First-principles data

We ran rev-vdW-DF2 on Ni_1 on clean AlN(10-10) (remark: the same calculation in r2SCAN+rVV10 missed its lab check on barriers; functionals disagree on its spin) and found that its lowest-barrier direction's hop activation energy is 0.378 eV and its activation energy for adatom hopping in the second easiest direction is 1.516 eV. When the reaction WCl5 → WCl5* (in which the surface's Si-N bond parts) on amorphous Si<sub>3</sub>N<sub>4</sub>, surface groups: 4.3 NH<sub>2</sub>/nm² + 4.3 NH/nm² (1.16 nm² supercell) is calculated with rev-vdW-DF2//r2SCAN+rVV10 (remark: r2SCAN+rVV10 missed its lab check on barriers; includes a surface proton's move; its edge-sharing tetrahedra may be unusually reactive; one patch of a glass that a learned potential made; the slab has a lower form), the activation barrier from the adsorbed state is 1.12 eV. We ran LAK on r2SCAN geometries on an In atom (bonded to 6 O; 3.97 Å from the defect) at an O vacancy holding one H (charge +1; as H on metal; the missing O was bonded to 1 Ga and 2 Zn; nearest metals Ga at 1.9 Å, Zn at 2.0 Å, Zn at 2.3 Å, In at 3.0 Å and Ga at 3.4 Å) in amorphous mixed oxide of indium, gallium and zinc in the atomic proportions 5:1:3 (remark: such values missed their lab check, which had only other elements; a learned potential made the glass) and found that its nuclear quadrupole interaction constant C_Q(¹¹⁵In) is -138 MHz. When gaseous MnO3⁻ (singlet, anion of: manganese trioxide) is calculated with B2GP-PLYP-D3(BJ)//ωB97X-D3(BJ), the triplet energy relative to the singlet (without ZPE) is 2.47 eV.